{"compound": "Y2Zr2Ag", "space_group": "I4/mmm", "method": "DFT-r2SCAN", "ΔHf [eV/atom]": -0.06}
{"compound": "In2GaAlP4", "space_group": "Cm", "method": "SOGGA11", "computed E_gap [eV]": 1.04, "lab value": "Al0.25Ga0.25In0.5P (alloy, F-43m): band gap 2.25 eV (disordered alloy, at direct-indirect crossover composition)"}
{"compound": "FrBiCl6", "space_group": "R-3", "method": "SOGGA", "c33 [GPa]": 23.09, "c44 [GPa]": 2.06, "Hill-averaged Poisson ratio": 0.318, "longitudinal sound velocity vl (polycrystalline) [km s⁻¹]": 1.677, "S-wave velocity of the polycrystalline material [km s⁻¹]": 0.867, "Debye temperature (elastic) [K]": 91.77}
{"compound": "RbMgSbI6", "space_group": "P312", "system": "at a pressure of 8 GPa", "method": "DFT-r2SCAN", "lattice parameter a [Å]": 7.290, "c lattice constant [Å]": 6.692, "mass density [g cm⁻³]": 5.354, "nearest-neighbor distance averaged over all atoms [Å]": 2.845, "minimum distance from Rb to its nearest neighbors [Å]": 3.189, "longest Rb bond length in the first coordination shell [Å]": 3.189}
{"compound": "KAgC2", "space_group": "P4/mmm", "system": "under biaxial strain of -2.25% in the (110) plane", "method": "DFT-HSE06", "lowest ω_opt(Γ) (< 0 if imaginary) [cm⁻¹]": 66.94}
{"compound": "Ag2InAlS2Se2", "space_group": "P1", "method": "DFT-r2SCAN", "ΔHf [eV/atom]": -0.70}
{"compound": "Sr2Li2CoO2S2", "space_group": "I4/mmm", "method": "DFT-r2SCAN", "magnetization M [Bohr magnetons per atom]": 0.26}
{"compound": "Ta2W", "space_group": "P4/nmm", "method": "DFT-HSE06", "computed E_gap [eV]": 0.00}
{"compound": "Mo2Ru2CoIrSi6", "space_group": "Fmm2", "system": "[010]–[001] shear strain: +2.4%", "method": "DFT-r2SCAN", "lowest ω_opt(Γ) (< 0 if imaginary) [cm⁻¹]": 120.8}
{"compound": "Rh5Cd", "space_group": "P4/mmm", "system": "-1.2% [110] uniaxial strain", "method": "DFT-r2SCAN", "V/N [Å3/atom]": 14.5}
{"compound": "MgBi2F8", "space_group": "C2/m", "method": "DFT-HSE06", "remark": "without LO-TO splitting", "ω_max(Γ) [cm⁻¹]": 525}
{"compound": "HfPt2S3Se3", "space_group": "Cm", "method": "HSE06+D3(BJ)", "ΔHf [eV/atom]": -0.84}
{"compound": "ZrTiMo", "space_group": "I4mm", "method": "r²SCAN+rVV10", "electronic DOS in a window of about ±0.2 eV centered on the Fermi energy [states/eV per atom]": 1.383, "mean Fermi velocity ⟨vF⟩ [10⁵ m/s]": 2.634}
{"compound": "InGa3AlSb5", "space_group": "R3m", "system": "under biaxial strain of -1% in the (0001) plane", "method": "DFT-PBEsol", "remark": "without LO-TO splitting", "ω_max(Γ) [cm⁻¹]": 319}
{"compound": "CaAg5", "space_group": "F-43m", "method": "DFT-r2SCAN", "ΔHf [eV/atom]": -0.15}
{"compound": "TaAlPt4", "space_group": "F-43m", "method": "DFT-HSE06", "electronic DOS in a window of about ±0.2 eV centered on the Fermi energy [states/eV per atom]": 0.395}